First-principles data

formula; case; functional; remark; desorption rate constant at 200 °C, log10(k/s⁻¹); desorption rate constant at 300 °C, log10(k/s⁻¹); desorption rate constant at 400 °C, log10(k/s⁻¹)
C2H2 adsorbed on NiAl(110) exposing both Al and Ni atoms; -; detailed balance with unit sticking on RPBE//rev-vdW-DF2; the same calculation in rev-vdW-DF2 missed its lab check on binding energies; 2.0; 4.7; 6.5
Ti(CH3)Cl3 adsorbed on Si/Ti-terminated C54-TiSi2(131) (axes a < b < c); -; detailed balance with unit sticking on rev-vdW-DF2; "this method missed its lab check on binding energies; some starts fell apart, so it may be short-lived"; -14.0; -8.4; -4.4
SiCl2 adsorbed on Si-terminated ZrSi2(021) (axes c < a < b); -; detailed balance with unit sticking on r²SCAN+rVV10//rev-vdW-DF2; the same calculation in rev-vdW-DF2 missed its lab check on binding energies; -11.3; -6.4; -3.0
TiCl3 adsorbed on the Si-terminated TiSi(210) surface (b < c < a); -; detailed balance with unit sticking on RPBE//rev-vdW-DF2; the same calculation in rev-vdW-DF2 missed its lab check on binding energies; 0.0; 3.2; 5.3
adsorbed AlCp(N(CH3)2)2 on the Al–Co-terminated (110) surface of CoAl; -; detailed balance with unit sticking on optB88-vdW//rev-vdW-DF2; "the same calculation in rev-vdW-DF2 missed its lab check on binding energies; the program warned about an electronic state"; -12.7; -6.8; -2.6
H2O(ads) on Rh(111); -; detailed balance with unit sticking on r²SCAN+rVV10//rev-vdW-DF2; "the same calculation in rev-vdW-DF2 missed its lab check on binding energies; the slab's lower magnetic state isn't used"; 8.6; 9.6; 10.3
Al(N(CH3)2)2F(ads) on RuAl(100) (Al termination); -; detailed balance with unit sticking on r²SCAN+rVV10//rev-vdW-DF2; the same calculation in rev-vdW-DF2 missed its lab check on binding energies; -18.4; -11.7; -7.0
SiH3CH3(ads) on Cu(111); -; detailed balance with unit sticking on optB88-vdW//rev-vdW-DF2; the same calculation in rev-vdW-DF2 missed its lab check on binding energies; 12.7; 13.2; 13.5
N2 adsorbed on Ru(10-15); -; detailed balance with unit sticking on optB88-vdW//rev-vdW-DF2; the same calculation in rev-vdW-DF2 missed its lab check on binding energies; 7.4; 9.0; 10.1
EtCpH adsorbed on Ni/Si-terminated NiSi(111); EtCpH: 1-ethylcyclopentadiene; detailed balance with unit sticking on optB88-vdW//rev-vdW-DF2; the same calculation in rev-vdW-DF2 missed its lab check on binding energies; -1.4; 2.2; 4.7
SiF2/RuSi(110) (CsCl-type, Ru/Si-terminated); -; detailed balance with unit sticking on optB88-vdW//rev-vdW-DF2; the same calculation in rev-vdW-DF2 missed its lab check on binding energies; -6.3; -2.3; 0.4
C2H4(ads) on Ir(111); -; detailed balance with unit sticking on RPBE//rev-vdW-DF2; the same calculation in rev-vdW-DF2 missed its lab check on binding energies; 11.0; 12.0; 12.7